First-principles data

- In3AuPdSc3 [P-6], 197Au Mössbauer spectroscopy: r2SCAN Au Mössbauer ΔEQ 1.39 mm/s, electric field gradient Vzz at Au 13.1 ×10²¹ V/m², Au-site field-gradient asymmetry parameter 0.00
- Ti2MnSi2 [Immm]: r2SCAN + SOC m_orb(Mn) for M ∥ b 0.015 μB, μ_orb of Mn (spins ∥ c) 0.012 μB
- Rb2NaNiF6 [I4/mmm]: r2SCAN+U valence-band separation Ev1 − Ev2 within the VBM spin channel 0.86 eV
- AlCuSeS [I212121], neutral Al-site vacancy, at the Al-rich extreme: r2SCAN (remark: ends as Cu on Al's site beside a vacancy of Cu) formation enthalpy 3.22 eV
- NbInO4 [P2/c], W on the Nb site, at the allowed chemical potentials that minimize its formation energy: r2SCAN with HSE06 band edges midgap formation energy -1.23 eV
- BaSrAuGe2Si [Fmmm]: r2SCAN electric field gradient Vzz at Au 36.1 ×10²¹ V/m², Au-site field-gradient asymmetry parameter 0.22, magnitude of CQ(Au) 478 MHz, maximum gold nuclear quadrupole resonance (NQR) frequency 241 MHz
- MgNiAu2 [P4/mmm], 197Au Mössbauer spectrum: r2SCAN Au Mössbauer ΔEQ -1.49 mm/s, electric field gradient Vzz at Au -13.1 ×10²¹ V/m², Au-site field-gradient asymmetry parameter 0.65
- KRuCl4 [P-1]: r2SCAN+rVV10 hole effective mass along [1−10] 6.4 mₑ, m*h (6° off [110]) 14 mₑ
- CaMn4S8 [R-3m]: r2SCAN + SOC MAE per unit volume 0.031 MJ/m³, magneto-crystalline anisotropy energy E_MCA 0.013 meV per magnetic atom
- AlAuTa [P4/nmm], 197Au Mössbauer spectroscopy: r2SCAN Au Mössbauer ΔEQ -2.20 mm/s, electric field gradient Vzz at Au -20.7 ×10²¹ V/m², Au-site field-gradient asymmetry parameter 0.00
- Ba2As [Fm-3m]: r2SCAN+rVV10 E_form -1.13 eV/atom
- TiFe2Pd8 [C2/m]: r2SCAN + SOC MAE per unit volume 0.12 MJ/m³, magneto-crystalline anisotropy energy E_MCA 0.058 meV per magnetic atom, anisotropy field 0.55 T, dimensionless magnetic hardness (κ) 0.71, theoretical maximum energy product 57 kJ/m³
- ZnNi9Hf2 [P4/mmm]: r2SCAN + SOC MAE per unit volume 0.11 MJ/m³, magneto-crystalline anisotropy energy E_MCA 0.10 meV per magnetic atom
- SrGa2O4 [P21/c], interstitial Ga, in the growth that favours it most: r2SCAN with HSE06 band edges (remark: further charges may be stable) midgap formation energy 0.19 eV
- CaFeP [P4/nmm]: r2SCAN Curie point Tc 620 K, spin wave stiffness parameter Dsw 92 meV Å², exchange stiffness constant 2.1 pJ/m
- PbS (100) (Fm-3m) grown on 6H SiC (10-10): r2SCAN+rVV10 with HSE06 band edges (remark: this method missed its lab check) ΔEc (film relative to the substrate) -1.34 eV
- Tl2PtCl6 (100) (Fm-3m) grown on PbSe (100) (Fm-3m): r2SCAN+rVV10 with HSE06 band edges (remark: this method missed its lab check) ΔEc (film relative to the substrate) 0.12 eV
- ZnBa2SbP [P21/m]: r2SCAN + SOC (remark: The undoped crystal's own electrons and holes change the coefficient by 10 μV/K or more up to 10¹⁸ per cm³ at 600 K and up to 10¹⁹ at 900 K, and the second set's often at heavier doping and lower temperature too. Those values hang on the gap, and on giving electrons and holes the same relaxation time. r2SCAN usually makes a gap too narrow. HSE06 gives these bands a gap of 0.92 eV) intrinsic electrical conductivity divided by the relaxation time at 300 K 1.5e-05 ×10¹⁸ per Ω m s
- Au2AgBa6 [Pnnm], 197Au Mössbauer spectroscopy: r2SCAN Au Mössbauer ΔEQ -0.23 mm/s, electric field gradient Vzz at Au -2.10 ×10²¹ V/m², Au-site field-gradient asymmetry parameter 0.56
- GaFe2Zr2 [P4/mbm]: r2SCAN + SOC μ_orb of Zr (spins ∥ c) -0.019 μB, orbital moment μL of Zr for spins parallel to the a axis -0.015 μB
- Mg5Rh2Ir [I4/mmm]: r2SCAN electric field gradient Vzz at Ir 12.0 ×10²¹ V/m², Ir-site field-gradient asymmetry parameter 0.00, magnitude of CQ(Ir) 237 MHz, maximum iridium nuclear quadrupole resonance (NQR) frequency 119 MHz
- ReSrBa2O6 [R-3]: r2SCAN shifted to the HSE06 gap refractive index at 589 nm 0.24
- α-Pt2Si, dilute C on the Si site: r2SCAN (remark: with a chemical potential of -1.88 eV for the replaced atom) dissolution energy from the elemental solute 3.51 eV
- V2CrNi9 [P4/mmm]: r2SCAN + SOC μ_orb of Cr (spins ∥ c) 0.004 μB, orbital moment μL of Cr for spins parallel to the a axis 0.002 μB
- NbSe3 (001) (P21/m) deposited on Y3Al5O12 (110) (Ia-3d): r2SCAN+rVV10 shortest interfacial contact distance 1.79 angstrom
- In3PO4 [P63], F on O's site, site 6c at 0.13 0.55 0.62: HSE06 (-/+) thermodynamic transition level above the valence band edge 0.73 eV, (-/+) thermodynamic transition level below the conduction band edge 0.46 eV
- NiMnSb2 [P-3m1]: r2SCAN + SOC MAE per unit volume -0.065 MJ/m³, magneto-crystalline anisotropy energy E_MCA -0.031 meV per magnetic atom
- TiV2Au [P42/mmc], 197Au Mössbauer spectrum: r2SCAN Au Mössbauer ΔEQ -0.31 mm/s, electric field gradient Vzz at Au -2.72 ×10²¹ V/m², Au-site field-gradient asymmetry parameter 0.71
- VLiK2Br6 [C2/m]: r2SCAN + SOC MAE per unit volume 0.046 MJ/m³, magneto-crystalline anisotropy energy E_MCA 0.081 meV per magnetic atom
- 14H-SiC [P3m1], electrons: r2SCAN + SOC absolute Seebeck coefficient S(T = 300 K) at doping level N = 1e+18 cm⁻³ -482 μV K⁻¹, absolute Seebeck coefficient S(T = 300 K) at doping level N = 1e+19 cm⁻³ -285 μV K⁻¹, absolute Seebeck coefficient S(T = 300 K) at doping level N = 1e+20 cm⁻³ -109 μV K⁻¹, absolute Seebeck coefficient S(T = 300 K) at doping level N = 1e+21 cm⁻³ -33 μV K⁻¹
- ZnAs [Cm]: r2SCAN daylight transmittance of a 10 nm film 32 %
- Ca2SrSbO6 [R-3]: r2SCAN spin wave stiffness parameter Dsw 534 meV Å², exchange stiffness constant 1.5 pJ/m